{"formula": "PtNi3Cu2Al4", "sg": "P3m1", "xc": "PET-OMat-S (machine-learned potential)", "remark": "without LO-TO splitting", "highest phonon wavenumber at q = 0 (without LO–TO splitting) [cm-1]": 378}
{"formula": "Mn2Ga2Si", "sg": "P-3m1", "xc": "HSE06 hybrid DFT", "remark": "doubtful: it includes the strain energy of another functional's geometry", "formation enthalpy [eV per atom]": 0.13}
{"formula": "YRhGa", "sg": "Pnma", "case": "(010) face, 6.4 Å slab", "xc": "GGA-PBEsol", "surface energy per unit area [J m-2]": 1.51}
{"formula": "Hf2ZrSiC4", "sg": "P3m1", "case": "(11-20) face, 8.7 Å slab", "xc": "HSE06 hybrid DFT", "computed E_gap [eV]": 1.50}
{"formula": "Al4CO4 (aluminum tetraoxycarbide)", "sg": "Cmc21", "case": "substitutional niobium on the aluminum site (Nb_Al) (site 3 of 3), doped with 12.5% niobium", "xc": "rev-vdW-DF2", "remark": "doubtful: differences from other cells or methods may come from unequal k-meshes, smearings or other settings", "largest local magnetic moment (spin contribution) [Bohr magnetons]": 1.205}
{"formula": "La3Ta2N6", "sg": "I4/mmm", "case": "(101) face, 4.0 Å slab", "xc": "r2SCAN+SOC", "N(E) within ~0.2 eV of EF [states/eV per atom]": 0.485}
{"formula": "CrB-type yttrium monosilicide", "xc": "HSE06 hybrid DFT", "N(E) within ~0.4 eV of EF [states/eV per atom]": 0.418}
{"formula": "PtCu5Zn6", "sg": "Immm", "case": "neutral Cu vacancy (site 3 of 3), 36-atom cell, from the pure elements", "xc": "r2SCAN meta-GGA", "remark": "doubtful: it relaxed to a cell whose proportions differ from the given one's by over 8%", "formation enthalpy [eV]": 0.49}
{"formula": "BaGa4O7", "sg": "C2/c", "case": "neutral O vacancy (site 4 of 4), 24-atom cell, from the pure elements", "xc": "HSE06 hybrid DFT", "formation enthalpy [eV]": 4.81}
{"formula": "GaAl7N4P4", "sg": "Cm", "xc": "vdW-DF-cx", "computed E_gap (HOMO-LUMO) [eV]": 0.000}
{"formula": "Ni3PtPd3Al", "sg": "C2/c", "xc": "r2SCAN meta-GGA", "remark": "doubtful", "net magnetization [μB per atom]": 0.34}
{"formula": "Ti4Cu2O", "sg": "Fd-3m", "case": "Hf substituting for Ti (6-fold site), 1 in 16", "xc": "HSE06 hybrid DFT", "substitution energy E_sub [eV]": 0.34}
{"formula": "Ta2NbP3", "sg": "R32", "case": "(10-10) face, 6.6 Å slab", "xc": "r2SCAN+SOC", "remark": "doubtful: the average over energy may be far from the value at the Fermi level itself, and can even change the other way", "N(E) within ~0.2 eV of EF [states/eV per atom]": 0.353}
{"formula": "scheelite-type yttrium orthovanadate", "case": "substitutional ruthenium on the vanadium site (Ru_V), on 1 of 4 sublattice sites", "xc": "PBEsol+U", "total magnetic moment per cell [Bohr magnetons]": 1, "largest local magnetic moment (spin contribution) [Bohr magnetons]": 0.564}
{"formula": "Hf2MnPd9", "sg": "P4/mmm", "case": "neutral palladium vacancy (V_Pd) (site 2 of 4), supercell of 24 atoms", "xc": "GGA-PBEsol", "N(E) within ~0.4 eV of EF [states/eV per atom]": 0.450, "spin polarization near the Fermi level [%]": 15.71, "total magnetic moment per cell [Bohr magnetons]": 8.569, "largest local magnetic moment (spin contribution) [Bohr magnetons]": 4.053}
{"formula": "La6Ru2Zn", "sg": "C2/m", "case": "substitutional gallium on the zinc site (Ga_Zn), on 1 of 4 sublattice sites", "xc": "r2SCAN meta-GGA", "a-axis lattice constant [Å]": 10.48, "lattice constant b [Å]": 5.298, "cell length c [Å]": 9.244, "average nearest-neighbor distance at the 8-coordinate dopant site [Å]": 3.358, "per-atom volume change ΔV/V0 [%]": 0.026}